DFT results

Formula  Symmetry  Theory  Near-Fermi-level density of states (DOS, window half-width ≈ 0.2 eV) [states/eV per atom]  Average Fermi velocity [10⁵ m/s]
molybdenum disulfide  #166  rVV10  0.465  3.604